Computed values

crystal & symmetry & theory & N(E) within ~0.2 eV of E$_{F}$ [states/eV per atom] \\
\hline
LaInGa intermetallic & P6$_{3}$/mmc, No. 194 & MN12-SX & 0.437 \\